Computed values

LaYAl2O6 (P4/mmm) was studied in LDA, where its calculated band gap equals 2.91 eV. Within rigid-ion Morse (force field), ordered ZnSn0.5Ge0.5O3 (R3) (-1.2% (0001) biaxial strain) is found to have an energy relative to the unstrained structure of 3.976 meV per atom and an average in-plane normal stress (+ tensile, − compressive) of -5.158 GPa. Within HSE06@PBE, Na2TaNbO6 (Pmm2) is found to have a calculated band gap of 3.86 eV. Within rev-vdW-DF2, ordered W0.25Mo0.75Se2 (P-6m2) is found to have an a-axis lattice constant of 3.303 Å, a c of 26.08 Å, a crystal density of 7.439 g/cm^3 and a mean nearest-neighbour (NN) spacing of 2.541 Å.